r2SCAN meta-GGA gives GdNi₂B₂C (gadolinium nickel borocarbide) (space group I4/mmm) a Gd 5d PDOS per atom integrated over occupied states of 2.0, an EF-referenced center of mass of the occupied Gd 5d partial DOS of -3.98 eV, a Gd 4f PDOS per atom integrated over occupied states of 7.1, an EF-referenced center of mass of the occupied Gd 4f partial DOS of -4.93 eV, a Ni 3d PDOS per atom integrated over occupied states of 8.8 and an EF-referenced center of mass of the occupied Ni 3d partial DOS of -2.57 eV.
r2SCAN+rVV10 gives Bi3SeS3 (space group P21/m) a Bi 6s PDOS per atom integrated over occupied states of 2.0, an EF-referenced center of mass of the occupied Bi 6s partial DOS of -11.38 eV, a Bi 6p PDOS per atom integrated over occupied states of 2.3, a Se 4p PDOS per atom integrated over occupied states of 4.5, an EF-referenced center of mass of the occupied Se 4p partial DOS of -3.85 eV and a S 3p PDOS per atom integrated over occupied states of 4.6.
r2SCAN meta-GGA predicts that Er₅Pd₂In₄ (space group Pbam) has an Er 5d PDOS per atom integrated over occupied states of 2.1, an EF-referenced center of mass of the occupied Er 5d partial DOS of -2.30 eV, a Pd 4d PDOS per atom integrated over occupied states of 9.2, an EF-referenced center of mass of the occupied Pd 4d partial DOS of -3.76 eV, an In 5s PDOS per atom integrated over occupied states of 1.1 and an EF-referenced center of mass of the occupied In 5s partial DOS of -5.88 eV.
r2SCAN meta-GGA predicts that Ca4PdPt2Ag (space group R-3m) has a Pd 4d PDOS per atom integrated over occupied states of 9.7, an EF-referenced center of mass of the occupied Pd 4d partial DOS of -2.79 eV, a Pt 5d PDOS per atom integrated over occupied states of 9.5, an EF-referenced center of mass of the occupied Pt 5d partial DOS of -2.85 eV, an Ag 4d PDOS per atom integrated over occupied states of 9.9 and an EF-referenced center of mass of the occupied Ag 4d partial DOS of -5.28 eV.